Compound; Space group; Method; Stiffness matrix element C44 [GPa]
SnGe7Si2; R3m; PET-OMat-S (machine-learned potential); 35.47